Computed values

formula	case	functional	remark	result
c-silicon	carbon–arsenic defect pair (Cᵢ–As(Si)), charge +1, C1 symmetry, local vibrational mode: the 2nd highest of 2, mainly a stretch of Si-C	HSE06 at r2SCAN's lattice	-	harmonic mode frequency ω (64-site supercell, Brillouin zone sampled at one point) 935 cm^-1
hydroxylated (101) face of α-cristobalite SiO₂ with 4.9 OH nm⁻² present as single silanols	band of the O-H stretch of weakly hydrogen-bonded OH bonded to Si (one mode per cell) at the reacting site after the step Mo(CO)6 → Mo(CO)5* + CO, 1.6 nm² cell	r2SCAN+rVV10	such values missed their lab check in r2SCAN+rVV10; the product may have lower forms	harmonic frequency 3807 cm^-1; harmonic frequency with H replaced by D 2772 cm^-1